When Li2TiCu (P4/nmm) is calculated with r²SCAN, the atomic volume is 16.4 Å3/atom.

When V6Al2H3 (R32) is calculated with r²SCAN, the atomic volume is 10.7 Å3/atom.

We ran r²SCAN on RbAgTa2O6 (Fm-3m) and found that its atomic volume is 12.8 Å3/atom.

When PbDyBiS4 (Pnma) is calculated with r²SCAN, the atomic volume is 25.5 Å3/atom.